Calculated properties

## an extra K atom in amorphous Ru50Ta50, relaxed from the largest voids, mean over sites
RPBE on r2SCAN geometries results
remark: not checked against measurements; a learned potential made the glass
solution energy referenced to bulk K: 5.54 eV
transition-state solution energy for the easiest hop, relative to bulk potassium: 6.82 eV

## amorphous SiOCN with 11% H (modelled as Si40O40N18C10H14), one HF molecule, at one cell's lowest site, centred 2.18 Å from the nearest atom of the undisturbed glass, closest contact H to O 1.50 Å
r2SCAN on r2SCAN+rVV10 geometries results
remark: not checked against measurements; the glass is a bond-switching model; for the intact gas, which may also react with the glass
incorporation energy relative to the isolated gas species (negative if bound): -0.63 eV

## extra cobalt atom in porous organosilicate glass (SiCOH) with a 2:3 methyl-to-Si ratio, charge state 0, averaged over the lowest-energy site in each cell
PBEsol on r2SCAN geometries results
remark: not checked against measurements; the glass is a bond-switching model; this method may prefer other sites
solution energy referenced to bulk Co: 4.20 eV
E_sol vs. isolated Co atom: -1.62 eV

## cubic Cu [Fm-3m, #225], F trapped at a vacancy, F adjacent to 12 Cu, relative to the vacancy-free host and F2 gas
r2SCAN+rVV10 on rescaled r2SCAN geometries results
remark: not checked against measurements
heat of solution without zero-point correction: -0.73 eV

## interstitial Li in amorphous MgSiO3, charge state q = +1, electron chemical potential at midgap, average over the cells' most stable sites
r²SCAN results
remark: not checked against measurements; a learned potential made the glass; the glass settled further in some cells
solution energy referenced to bulk Li: -2.48 eV
E_sol vs. isolated Li atom: -4.06 eV

## cubic RuSi [Pm-3m, #221], H trapped at a vacancy of Ru, H neighboring 1 Ru and 4 Si, vacancy creation included, reference states: H2(g) for added H, elemental ruthenium for removed Ru
RPBE on rescaled r2SCAN geometries results
remark: not checked against measurements
heat of solution without zero-point correction: 2.83 eV
dissolution energy with r2SCAN zero-point correction: 2.89 eV

## Hf [P63/mmc], Ru on Hf's site
RPBE on r2SCAN geometries results
remark: not checked against measurements
solution energy of Ru relative to bulk Ru: 0.08 eV

## additional ruthenium atom in an amorphous SiOCN matrix containing 11% hydrogen, charge state 0, averaged over the lowest-energy site in each cell
HSE06 on r2SCAN geometries results
remark: not checked against measurements; the glass is a bond-switching model
E_sol vs. isolated Ru atom: -2.65 eV